DFT results

crystal & symmetry & system & theory & remark & result \\
\hline
CdS & No. 186 & point defect $\mathrm{Li_{Cd}}$, 2b site (1/3, 2/3, 0.83) & DD-RSH-CAM & - & transition level ε(+/−) measured from the VBM 0.83 eV; transition level ε(+/−) measured down from the CBM 1.92 eV \\
InAlN2 & I-42d & N on In's site & r²SCAN with HSE06 band edges & - & transition level ε(+/0) measured from the VBM 1.54 eV; transition level ε(+/0) measured down from the CBM 0.99 eV; transition level ε(0/−) measured from the VBM 2.24 eV; transition level ε(0/−) measured down from the CBM 0.30 eV \\
KAgO & I4/mmm & Nd on Ag's site & HSE06 hybrid DFT & further charges may be stable; 4f levels left out & transition level ε(2+/+) measured from the VBM 1.62 eV; transition level ε(2+/+) measured down from the CBM 1.32 eV; transition level ε(+/0) measured from the VBM 2.39 eV; transition level ε(+/0) measured down from the CBM 0.55 eV \\
WN$_{2}$ & No. 227 & point defect $\mathrm{Va_{N}}$ & HSE06 hybrid DFT & - & transition level ε(+/0) measured from the VBM 1.38 eV; transition level ε(+/0) measured down from the CBM 0.00 eV \\